Simulation summary

Q: What does PBEsol give for tetragonal MgTlAs (P4/nmm)?
A: The lowest zone-center optical phonon frequency (negative if imaginary) is 44.56 1/cm.

Q: What does PBEsol give for monoclinic In2Ti2O7 (C2/m)?
A: The lowest zone-center optical phonon frequency (negative if imaginary) is 102.2 1/cm.

Task: estimate the HSE03 result for tetragonal CaNiPN (P4/nmm).
Answer: cell volume per atom 13.4 A^3/atom

Task: estimate the PBEsol result for orthorhombic TiPd2 (Immm).
Answer: formation energy per atom -0.65 eV per atom